First-principles data

Calculations on the (112̄0) LaAl₂Ge₂ surface (P3̄m1) (6.4 Å thick) with PET-MAD-S 1.6 (machine-learned potential) yield a surface energy of 1.0 J/m².
With HSE06+D3(BJ), we obtain for a freestanding sheet of AgS₂ (Fmmm) (1L) an electron affinity of 5.1 eV.